| Crystal | Space group | System | Theory | Remark | Result |
|---|---|---|---|---|---|
| Bi2NiO6Pt | No. 146 | at 600 K | r2SCAN+U | - | lattice thermal conductivity within one 100 nm grain (a) 1.9 W/(m K); lattice thermal conductivity within one 100 nm grain (b) 1.9 W/(m K); lattice thermal conductivity within one 100 nm grain (c) 1.9 W/(m K) |
| As2Be2Ca | No. 164 | - | r²SCAN | - | electron Frohlich coupling 0.651; electron polaron binding 27 meV; electron polaron mass 0.49 m_e; hole Frohlich coupling 0.426; hole polaron binding 18 meV; hole polaron mass 0.34 m_e |
| SnGeTe2 | Pm | holes | r2SCAN + spin-orbit coupling | The undoped crystal's own electrons and holes change the coefficient by 10 μV/K or more up to 10¹⁸ per cm³ at 300 K, up to 10¹⁹ at 600 K and up to 10¹⁹ at 900 K, and the second set's often at heavier doping and lower temperature too. Those values hang on the gap, and on giving electrons and holes the same relaxation time. r2SCAN usually makes a gap too narrow. HSE06 gives these bands a gap of 0.16 eV | Seebeck coefficient at 300 K (doping 1e+19 per cm³) 114 μV/K; Seebeck coefficient at 300 K (doping 1e+20 per cm³) 103 μV/K; Seebeck coefficient at 300 K (doping 1e+21 per cm³) 32 μV/K |
| Fe2LaP2 | No. 139 | - | r²SCAN | - | rms displacement at 298 K (La, c) 0.086 Å; rms displacement at 298 K (La, perpendicular to c) 0.078 Å; rms displacement at 298 K (Fe, c) 0.090 Å; rms displacement at 298 K (Fe, perpendicular to c) 0.072 Å; rms displacement at 298 K (P, c) 0.087 Å; rms displacement at 298 K (P, perpendicular to c) 0.078 Å |
| Ba2SiS4 | P21/m | - | r2SCAN+rVV10 | - | rms displacement along one axis at 298 K (Ba) 0.113 Å; rms displacement along one axis at 298 K (Si) 0.099 Å; rms displacement along one axis at 298 K (S) 0.115 Å |
| AuF | P21/m | holes | HSE06 + spin-orbit coupling | - | Seebeck coefficient at 600 K (doping 1e+18 per cm³) 150 μV/K; Seebeck coefficient at 600 K (doping 1e+19 per cm³) 200 μV/K; Seebeck coefficient at 600 K (doping 1e+20 per cm³) 124 μV/K |
| Cr4InNiS8 | No. 216 | - | r²SCAN | - | mean phonon frequency (Ni) 151 cm-1; mean phonon frequency (In) 136 cm-1; mean phonon frequency (Cr) 229 cm-1; mean phonon frequency (S) 278 cm-1 |
| Hf7O16Ti | No. 1 | - | r²SCAN | - | electronic permittivity 4.94; ionic permittivity 21.1; refractive index 2.22; birefringence 0.062; reflectance below the gap 0.144; electronic polarisability 35.7 Å³ per formula unit |
| K3O7ScSi2 | No. 194 | - | r²SCAN | - | energy above hull 0.0 meV/atom; cohesive energy 5.67 eV/atom; density 2.93 g/cm³ |
| CdTe (cadmium(II) telluride) | - | - | r2SCAN+rVV10 | - | vibrational free energy (50 K) 17 meV/atom; vibrational free energy (100 K) 8 meV/atom; vibrational free energy (200 K) -24 meV/atom; vibrational free energy (298 K) -68 meV/atom; vibrational free energy (600 K) -247 meV/atom; vibrational free energy (1000 K) -545 meV/atom |
| O7STe2 | No. 31 | - | r²SCAN | signs depend on the cell's orientation | second-harmonic coefficient (d33) -9.06 pm/V; second-harmonic coefficient (d32) -4.70 pm/V; second-harmonic coefficient (d31) 1.66 pm/V |
| Ge7Si9 | No. 6 | - | r²SCAN | signs depend on the cell's orientation | piezoelectric stress coefficient (e31) 0.00 C/m²; piezoelectric stress coefficient (e32) 0.00 C/m²; piezoelectric stress coefficient (e33) 0.00 C/m²; piezoelectric stress coefficient (e35) 0.00 C/m² |